Calculations on a slab cut parallel to the (110) plane of intermetallic MoNi2Zn (thickness ~7 Å, Cr replacing the outermost Mo atoms) with BEEF-vdW yield a density of states within about 0.2 eV of the Fermi level of 0.768 states/eV per atom, a spin polarisation near the Fermi level of 20.73 % and a largest spin moment on one atom of 2.870 μB.
With HSE, we obtain for an intermetallic Y3Co(0 0 1) slab (Pnma) (15.4 Å thick layer) a density of states within about 0.2 eV of the Fermi level of 0.883 states/eV per atom.
With BEEF-vdW, we obtain for an intermetallic PtAu4(1 0 1) slab (I4/m) (3.4 Å thick layer) (remark: doubtful) a density of states within about 0.2 eV of the Fermi level of 0.409 states/eV per atom.
With HSE, we obtain for an intermetallic La3Cu2Sn2(1 0 0) slab (Immm) (8.8 Å thick layer) a density of states within about 0.2 eV of the Fermi level of 0.497 states/eV per atom, a spin polarisation near the Fermi level of 38.56 % and a largest spin moment on one atom of 0.181 μB.
With LDA, we obtain for the (1 0 0) surface of magnesium lanthanum silver silicide MgLaAgSi2 (I-4m2) (8.5 Å thick layer) a density of states within about 0.2 eV of the Fermi level of 0.600 states/eV per atom.
With MS0, we obtain for a slab cut parallel to the (110) plane of intermetallic Nb4W3Mo4 (slab thickness of about 9 Å, indexed in the ordered cell, W atoms nearest the surface replaced with Ta) a density of states within about 0.2 eV of the Fermi level of 0.740 states/eV per atom.
Calculations on an intermetallic AgZn4(0 0 1) slab (C2/m) (11.0 Å thick layer) with r2SCAN+SOC yield a density of states within about 0.2 eV of the Fermi level of 0.254 states/eV per atom.
Calculations on an intermetallic SrMg2PtIn(1 0 0) slab (I4mm) (13.1 Å thick layer) with WC yield a density of states within about 0.2 eV of the Fermi level of 0.556 states/eV per atom.